La4310 (La4Ni3O10) [Cmce, #64] / r2SCAN / heat of formation: -2.7 eV per atom
CaSb2F8(110) [C2/m, #12], outermost layer F, subsurface F and Sb / r²SCAN+rVV10 / surface relaxation Δz of the outer F atoms (relative to the slab center, outward positive): -1.55 Å